{"compound": "monoclinic Mg7In2Al2", "space_group": "C2/m", "method": "r2SCAN", "hyperbolic spectral bandwidth Δ(ħω) [eV]": 0.00, "mean imaginary part of the interband dielectric function from 800 to 2500 nm": 88}
{"compound": "La2MgNi2", "space_group": "Immm", "method": "r2SCAN", "hyperbolic spectral bandwidth Δ(ħω) [eV]": 0.00, "mean imaginary part of the interband dielectric function from 800 to 2500 nm": 40}
{"compound": "tetragonal CaYSi4", "space_group": "I-4m2", "method": "r2SCAN", "hyperbolic spectral bandwidth Δ(ħω) [eV]": 0.00, "mean imaginary part of the interband dielectric function from 800 to 2500 nm": 29}
{"compound": "Ca4PdAg3", "space_group": "Pmm2", "method": "r2SCAN", "hyperbolic spectral bandwidth Δ(ħω) [eV]": 0.00, "mean imaginary part of the interband dielectric function from 800 to 2500 nm": 24}
{"compound": "hexagonal Sc3Pt3Zn2", "space_group": "P63/mcm", "method": "r2SCAN", "hyperbolic spectral bandwidth Δ(ħω) [eV]": 0.00, "mean imaginary part of the interband dielectric function from 800 to 2500 nm": 48}
{"compound": "tetragonal MoNi3Zn2", "space_group": "P4/mmm", "method": "r2SCAN", "hyperbolic spectral bandwidth Δ(ħω) [eV]": 0.00, "mean imaginary part of the interband dielectric function from 800 to 2500 nm": 43}
{"compound": "monoclinic LaZn3Si2", "space_group": "C2/m", "method": "r2SCAN", "hyperbolic spectral bandwidth Δ(ħω) [eV]": 0.00, "mean imaginary part of the interband dielectric function from 800 to 2500 nm": 41}
{"compound": "tetragonal SrGa4Al3", "space_group": "P4/mmm", "method": "r2SCAN", "hyperbolic spectral bandwidth Δ(ħω) [eV]": 0.00, "mean imaginary part of the interband dielectric function from 800 to 2500 nm": 42}
{"compound": "orthorhombic Au3SiBi", "space_group": "Pmn21", "method": "r2SCAN", "hyperbolic spectral bandwidth Δ(ħω) [eV]": 0.00, "mean imaginary part of the interband dielectric function from 800 to 2500 nm": 45}
{"compound": "monoclinic Y2AgIn2", "space_group": "C2/m", "method": "r2SCAN", "hyperbolic spectral bandwidth Δ(ħω) [eV]": 0.00, "mean imaginary part of the interband dielectric function from 800 to 2500 nm": 35}
{"compound": "tetragonal La6Mg2CoN", "space_group": "I4/m", "method": "r2SCAN", "hyperbolic spectral bandwidth Δ(ħω) [eV]": 0.00, "mean imaginary part of the interband dielectric function from 800 to 2500 nm": 32}
{"compound": "rhombohedral Li6CdPb", "space_group": "R-3m", "method": "r2SCAN", "hyperbolic spectral bandwidth Δ(ħω) [eV]": 0.00, "mean imaginary part of the interband dielectric function from 800 to 2500 nm": 24}
{"compound": "tetragonal Zr5Ni2Pt", "space_group": "I4/mcm", "method": "r2SCAN", "hyperbolic spectral bandwidth Δ(ħω) [eV]": 0.00, "mean imaginary part of the interband dielectric function from 800 to 2500 nm": 55}
{"compound": "orthorhombic SrAu2In2", "space_group": "Pnma", "method": "r2SCAN", "hyperbolic spectral bandwidth Δ(ħω) [eV]": 0.00, "mean imaginary part of the interband dielectric function from 800 to 2500 nm": 47}
{"compound": "monoclinic BaAg3Si2", "space_group": "C2/m", "method": "r2SCAN", "hyperbolic spectral bandwidth Δ(ħω) [eV]": 0.00, "mean imaginary part of the interband dielectric function from 800 to 2500 nm": 24}
{"compound": "triclinic AuIBr", "space_group": "P-1", "method": "r2SCAN+rVV10", "hyperbolic spectral bandwidth Δ(ħω) [eV]": 0.65, "mean imaginary part of the interband dielectric function from 800 to 2500 nm": 6.2}